{"compound": "Y6Si3Te2S", "space_group": "C2/m, monoclinic", "method": "r2SCAN meta-GGA", "mean Te–neighbor distance (6 nearest neighbors) [angstrom]": 3.008, "mean S–neighbor distance (6 nearest neighbors) [angstrom]": 2.860}
{"compound": "Hf3TeSe2H3I3", "space_group": "Cm, monoclinic", "method": "HSE06+D3", "mean Te–neighbor distance (6 nearest neighbors) [angstrom]": 2.889, "mean Se–neighbor distance (6 nearest neighbors) [angstrom]": 2.714}
{"compound": "PoTeSe4", "space_group": "P2/m", "method": "r2SCAN+D3(BJ)", "mean Te–neighbor distance (6 nearest neighbors) [angstrom]": 2.823, "mean Po–neighbor distance (6 nearest neighbors) [angstrom]": 2.877}
{"compound": "Sr2Sn4Te5S", "space_group": "C2/m, monoclinic", "method": "r2SCAN meta-GGA", "mean Te–neighbor distance (6 nearest neighbors) [angstrom]": 3.239, "mean S–neighbor distance (6 nearest neighbors) [angstrom]": 3.056}
{"compound": "Sc6Se3Te2O", "space_group": "C2/m, monoclinic", "method": "r2SCAN meta-GGA", "mean Te–neighbor distance (6 nearest neighbors) [angstrom]": 2.968, "mean O–neighbor distance (6 nearest neighbors) [angstrom]": 2.404}
{"compound": "Sn6S3TeSe2", "space_group": "Cm", "method": "GGA-PBEsol", "mean Te–neighbor distance (6 nearest neighbors) [angstrom]": 3.078, "mean Se–neighbor distance (6 nearest neighbors) [angstrom]": 2.985}
{"compound": "Ca2Ge2TeSe3", "space_group": "Pm, monoclinic", "method": "r2SCAN meta-GGA", "mean Te–neighbor distance (6 nearest neighbors) [angstrom]": 3.048, "mean Se–neighbor distance (6 nearest neighbors) [angstrom]": 2.955}
{"compound": "MgPb4Te4Se", "space_group": "C2/m, monoclinic", "method": "HSE06 hybrid DFT", "mean Te–neighbor distance (6 nearest neighbors) [angstrom]": 3.189}
{"compound": "YTlTeS", "space_group": "C2/m, monoclinic", "method": "GGA-PBEsol", "mean Te–neighbor distance (6 nearest neighbors) [angstrom]": 3.184, "mean S–neighbor distance (6 nearest neighbors) [angstrom]": 3.010}
{"compound": "KRbLaYTe4", "space_group": "P2/m, monoclinic", "method": "r2SCAN meta-GGA", "mean Te–neighbor distance (6 nearest neighbors) [angstrom]": 3.403}
{"compound": "Ga3Bi3TeSe5", "space_group": "Cm", "method": "r2SCAN meta-GGA", "mean Te–neighbor distance (6 nearest neighbors) [angstrom]": 3.103, "mean Se–neighbor distance (6 nearest neighbors) [angstrom]": 2.998}